r2SCAN+rVV10 predicts that Zr3SnO8 (I-42m, #121) has a formation energy per atom of -3.29 eV/atom.
the Boltzmann equation for a metal (r2SCAN, scaled by Ziman's formula, with PBEsol's spin-orbit correction) predicts that Ca2RhPtP2 (Pmc21, #26) has a phonon contribution to the resistivity at 77 K from Ziman's formula with the r2SCAN functional and any spin-orbit coupling (SOC) correction of 17.55 micro-ohm cm.